Simulation summary

HSE06 hybrid DFT gives the point defect Mo(Zn) in ZnO (charge +2, spin 1, about C3v symmetry, nucleus: Zn with 4 O at 1.93 to 2.05 Å, 3.36 Å from the atom with the most spin, mean of 6 alike) (remark: the isotropic part lacks core polarization) a smallest-magnitude principal value of the ⁶⁷Zn hyperfine tensor of 1.45 MHz, a ⁶⁷Zn principal hyperfine coupling constant (intermediate in magnitude) of 1.54 MHz and a principal component of A(⁶⁷Zn) with the largest absolute value of 1.95 MHz.

HSE06 hybrid DFT gives N on O's site next to Zn on In's site in bixbyite In2O3 [Ia-3] (charge -1, spin 1/2, on the In site with 6 O at a mean 2.19 Å, about C1 symmetry, nucleus: Zn with 5 O at 2.01 to 2.22 Å, part of the defect, 2.63 Å from the atom with the most spin) (remark: the isotropic part lacks core polarization) a smallest-magnitude principal value of the ⁶⁷Zn hyperfine tensor of -9.19 MHz, a ⁶⁷Zn principal hyperfine coupling constant (intermediate in magnitude) of -14.4 MHz and a principal component of A(⁶⁷Zn) with the largest absolute value of -14.9 MHz.